The (0001) face of CsSbO3 in R-3 was studied in r2SCAN+rVV10, where its VBM depth below vacuum equals 3.8 eV.

The (110) face of chalcopyrite silver gallium telluride was studied in r2SCAN+rVV10, where its VBM depth below vacuum equals 5.4 eV.

The (001) face of Sr2PdO3 in Immm was studied in r2SCAN+rVV10, where its VBM depth below vacuum equals 3.0 eV.

Within r2SCAN+rVV10, the (100) face of LaZn3As3 in Pnma is found to have a VBM depth below vacuum of 4.6 eV.

Within r2SCAN+U, the (101) surface of CsBa2Cr2F11 in I4/mmm is found to have a VBM depth below vacuum of 5.5 eV.

The (20-1) face of Ba2Ti6O13 in C2/m was studied in r²SCAN, where its VBM depth below vacuum equals 2.9 eV.

The (20-1) face of AsTeBr in C2/m was studied in r2SCAN+rVV10, where its VBM depth below vacuum equals 5.7 eV.

Within r²SCAN, the (110) face of InGa7O12 in P-1 is found to have a VBM depth below vacuum of 7.1 eV.

The (110) surface of CaBeO2 in I-42d was studied in r²SCAN, where its VBM depth below vacuum equals 4.7 eV.

Within r²SCAN, the (01-12) face of LaAgO2 in R-3m is found to have a VBM depth below vacuum of 4.8 eV.

Within r2SCAN+rVV10, the (001) face of Bi2S6O21 in P-1 is found to have a VBM depth below vacuum of 9.3 eV.

Within r²SCAN, the (010) face of AgMgGaTe3 in Cm is found to have a VBM depth below vacuum of 5.4 eV.

Within r²SCAN, the (001) face of Sr2BeO3 in C2/c is found to have a VBM depth below vacuum of 3.0 eV.

The (001) face of AlPS4 (aluminum thiophosphate) in P-42c was studied in r2SCAN+rVV10, where its VBM depth below vacuum equals 6.5 eV.

The (110) face of chalcopyrite ZnGeSb2 was studied in r²SCAN, where its VBM depth below vacuum equals 4.7 eV.

The (001) face of Ca3Al2O6 (tricalcium aluminate) in I4/mmm was studied in r²SCAN, where its VBM depth below vacuum equals 4.4 eV.